DFT-PBEsol gives B diffusion along the coincidence interface of Ru(0001) with β-Si3N4(0001) (25:3 surface unit cells, twist angle 30°, in-plane strain in Si3N4 of 2.6% and 2.6%) (remark: the same calculation in r2SCAN missed its lab check; an idealized interface) an energy barrier for interstitial boron migration parallel to [2-1-10] of 1.95 eV and an energy barrier for interstitial boron migration parallel to [01-10] of 1.95 eV.
DFT-PBEsol gives B diffusion along the Σ11 (113)[1-10] symmetric tilt grain boundary in bcc W (remark: the same calculation in r2SCAN missed its lab check) an energy barrier for interstitial boron migration parallel to [1-10] of 2.33 eV and an energy barrier for interstitial boron migration parallel to [33-2] of 5.56 eV.
DFT-r2SCAN predicts that B diffusion along the coincidence interface of Rh(111) with Ti(0001) (matched at 16:13 surface cells, rotated by 13.9°, Ti strained by 1.6% and 1.6%) (remark: this method missed its lab check; an idealized interface) has an energy barrier for interstitial boron migration parallel to [-101] of 1.56 eV and an energy barrier for interstitial boron migration parallel to [1-21] of 1.56 eV.
DFT-PBEsol predicts that B diffusion along the Σ5 (210)[001] symmetric tilt grain boundary in fcc Cu (remark: the same calculation in r2SCAN missed its lab check) has an energy barrier for interstitial boron migration parallel to [001] of 1.07 eV.